1. tetragonal Ag2BeGeS4 (I-4, #82): r2SCAN optical dielectric constant calculated with r2SCAN 6.49
2. tetragonal HfVGa (I4/mmm, #139): r2SCAN+rVV10 net magnetic moment μ 0.00 μB per atom
3. tetragonal ThW2Si2C (P4/mmm, #123), (001) facet, sites: 1: RPA, on RPBE's structures ΔE_H* (RPA) -0.72 eV
4. orthorhombic K2CuP (Cmcm, #63): HSE06 computed lowest direct bandgap 2.01 eV
5. orthorhombic ZrVW (Imma, #74), (121) facet: r2SCAN (remark: on (121), O nearest to V and Zr, H to W) r2SCAN H2O* dissociation barrier 0.17 eV, DFT-r2SCAN transition-state energy for bond cleavage in H2O -0.853 eV
6. monoclinic Hf2Zr3N4 (C2/m, #12): r2SCAN shear modulus μ 119 GPa, modulus of elasticity 305 GPa
7. trigonal SnSb4Se7 (P-3m1, #164): HSE06+D3 net magnetic moment μ 0.00 μB per atom
8. orthorhombic SrAg2SiS4 (I222, #23): evGW0 from r2SCAN minimum direct band gap (evGW0) 2.58 eV